{"formula": "monoclinic SnTi3O7", "sg": "P21/m", "xc": "r²SCANh", "computed Eg^dir [eV]": 2.59, "computed energy gap including spin-orbit interaction [eV]": 2.40, "theoretical density [g/cm^3]": 4.75, "E_compound − E_competing phases [meV/atom]": 45}
{"formula": "tetragonal Tc5W2Ge2", "sg": "I4/mmm", "xc": "DFT (r2SCAN)", "lowest principal value of ρe-ph at 300 K from the r2SCAN functional [μΩ-cm]": 23.65, "resistivity ratio of the least conductive to the most conductive direction at the r2SCAN level": 7.84, "phonon contribution to the resistivity at 77 K (Ziman formula, r2SCAN meta-GGA) [μΩ-cm]": 5.07, "phonon-limited temperature coefficient of resistivity α (r2SCAN, 300 K) [% per K]": 0.363, "Drude momentum relaxation time at T = 300 K calculated with r²SCAN [fs]": 6.2, "ħω_p (r²SCAN) [eV]": 4.85}
{"formula": "Re6CN", "sg": "P-6m2", "xc": "r²SCAN, with independent particles", "365 nm k value of the film": 3.01, "n_film(365 nm)": 2.94}
{"formula": "InSbS3", "sg": "P21/m", "xc": "optB86b-vdW", "formation enthalpy [eV atom⁻¹]": -0.44}
{"formula": "cubic MgY3N", "sg": "Pm-3m", "xc": "r²SCAN, from the optical spectrum", "intraband plasma frequency [eV]": 1.79}
{"formula": "rhombohedral AlCdSbTe", "sg": "R3m", "xc": "strained cells' levels (r²SCAN, without spin-orbit coupling)", "hole deformation potential [eV]": 2.3}
{"formula": "D03 W3Ta", "xc": "DFT (r2SCAN)", "mean atomic volume [Å^3/atom]": 16.3}
{"formula": "monoclinic AgCuAsP3", "sg": "P21", "xc": "hybrid DFT (HSE06)", "computed Eg^dir [eV]": 1.42}
{"formula": "monoclinic Ti3Y2O9", "sg": "P21/c", "xc": "DFT (r2SCAN)", "mean atomic volume [Å^3/atom]": 11.7}
{"formula": "trigonal Ti3N2S2", "sg": "P-3m1", "xc": "DFT (r2SCAN)", "mean atomic volume [Å^3/atom]": 13.4}
{"formula": "hexagonal RhGa3Au4O8", "sg": "P63/mmc", "xc": "DFT (r2SCAN)", "mean atomic volume [Å^3/atom]": 12.2}
{"formula": "trigonal Cu3Li2Na2Ge2C6", "sg": "P-3m1", "xc": "DFT (PBEsol)", "theoretical density [g/cm^3]": 3.70, "E_compound − E_competing phases [meV/atom]": 29, "DOS at EF [per eV per atom]": 0.19}